(0001)-oriented Mg3Au surface (P-3c1), terminated by 3 Mg, with Mg beneath | r2SCAN | E_surf 0.88 J m⁻²
(110)-oriented SrMgF4 surface (Cmc21), F-terminated, with Sr beneath | r2SCAN | E_surf 0.77 J m⁻²
YTa6C3S6 (C2/m), (010) surface, ending in Ta2CS2 over YTa2CS2 | r2SCAN | E_surf 1.64 J m⁻²
(010)-oriented SrFeF5 surface (P21/c), terminated by a half-occupied layer of F, with F beneath | r2SCAN+U | E_surf 0.43 J m⁻²
MnGa12 (Im-3m), (110) surface, ending in half a plane of Ga over 4 Ga | r2SCAN | E_surf 0.77 J m⁻²
(001)-oriented TiCoAs surface (Pnma), Co-terminated, with As beneath | r2SCAN | E_surf 2.24 J m⁻²
(10-1)-oriented ZnC4N2S4O8F12 surface (P21/c), terminated by F (out of OF), with F (out of NF), C, F, O, SF, O, N (out of NF), CF, O (out of OF), F, O, S, Zn, S, O, F, OF, CF, NF, C, O, F, SF, O, O, SF, F, O, C, NF, CF, OF and F beneath | r2SCAN+rVV10 | E_surf 0.12 J m⁻²
(114)-oriented Ba3Zn4Ge4 surface (Immm), Ge-terminated, with Ge and BaZn beneath | r2SCAN | E_surf 0.69 J m⁻²
TiFePt2 (I4/mmm), (101) surface, ending in half a plane of Ti over Pt | r2SCAN | E_surf 2.58 J m⁻²
(010)-oriented Ag2HgGeSe2S2 surface (Fmm2), terminated by a half-occupied layer of Ag, with Se beneath | r2SCAN+rVV10 | E_surf 0.48 J m⁻²
Ca4BiPO (I4mm), (110) surface, ending in half a plane of Ca over Ca2BiPO | r2SCAN | E_surf 0.72 J m⁻²
(001)-oriented Ba2TaO5 surface (Pnma), Ba-terminated, with O beneath | r2SCAN | E_surf 0.52 J m⁻²
(001)-oriented La4Mg7Ge6 surface (C2/m), terminated by a half-occupied layer of Mg, with LaMg beneath | r2SCAN | E_surf 0.92 J m⁻²
(01-1)-oriented CuAuF5 surface (P-1), F-terminated, with F and CuAuF beneath | r2SCAN | E_surf 0.30 J m⁻²
(101)-oriented anti-ThCr2Si2-type Gd2BiO2 surface, terminated by a half-occupied layer of Bi, with O beneath | r2SCAN | E_surf 0.83 J m⁻²
(010)-oriented La2Ru2Ga3 surface (P-1), La-terminated, with Ga beneath | r2SCAN | E_surf 1.09 J m⁻²
(110)-oriented Ta2NbO7F surface (Cmmm), terminated by a half-occupied layer of F, with O beneath | r2SCAN | E_surf 0.75 J m⁻²
(001)-oriented CrO2 surface (Pnma), terminated by 2 O, with Cr beneath | r2SCAN | E_surf 0.80 J m⁻²
Ca5Pt2 (C2/c), (001) surface, ending in half a plane of Ca over Ca and CaPt | r2SCAN | E_surf 0.81 J m⁻²
(10-11)-oriented Sc10Ge6C surface (P-31m), Ge-terminated, with Sc and Sc beneath | r2SCAN | E_surf 1.46 J m⁻²
(100)-oriented TaRuPd2 surface (P4/mmm), terminated by a half-occupied layer of RuPd, with TaPd beneath | r2SCAN | E_surf 2.62 J m⁻²
(010)-oriented La(CN2)F surface (Cmcm), F-terminated, with La, 2 N and 2 C beneath | r2SCAN | E_surf 0.72 J m⁻²
(10-10)-oriented LiClO4·3H2O surface (P63mc), terminated by a half-occupied layer of Li, with 2 H beneath | r2SCAN+rVV10 | E_surf 0.38 J m⁻²
B11 TiAg (P4/nmm), (101) surface, ending in Ag over Ti | r2SCAN | E_surf 1.83 J m⁻²